Calculated properties

PBEsol predicts that alpha-silicon nitride (-1.6% biaxial strain in the (0001) plane) has a strain energy of 8.045 meV/atom and a mean in-plane stress (negative in compression) of -7.727 GPa.
PW91 gives orthorhombic Hf₂N₄NbTi (space group Pmmm) (-2% biaxial strain in the (100) plane) a density of states N(E) averaged over approximately EF ± 0.2 eV of 0.374 states/eV per atom.